DFT results

A surface O atom (bonded to Si, and to Hf of the adsorbate; accepting an H bond from O; 0.6 Å below the adsorbate-free surface's top heavy atom) beside the adsorbed product of the step O-H* + O-Hf(NEtMe)3* → (O)2Hf(NEtMe)2* + HNEtMe (earlier: Hf(NEtMe)4 binds at O-H and loses NEtMe as HNEtMe) on amorphous SiO2 surface with OH at an areal density of 4.1 nm⁻² (coverage 0.69 per nm²) was studied in r²SCAN+rVV10 (remark: one small patch, and a learned potential made the glass; the surface is metastable, as it has a lower form; the product may have lower forms), where its internuclear distance of the oxygen-silicon bond equals 1.61 Å, its length of the O-Hf bond to the adsorbed species equals 2.03 Å and its H···A hydrogen-bond length (accepted from O) equals 2.01 Å.